## MgC2 (magnesium acetylide) [P4_2/mnm, No. 136], substitutional Zr on the Mg site, 1 in 16
DFT-PBEsol results
theoretical width of the largest electronic gap close to E_F: 1.695 eV
theoretical occupied-unoccupied gap: 0.041 eV

## Nb15Ti [Pm-3m, No. 221], neutral vacant Nb site (site 1 of 4), 32-atom cell, Ti-rich
PET-OMat-S (machine-learned potential) results
E_form: 2.5 eV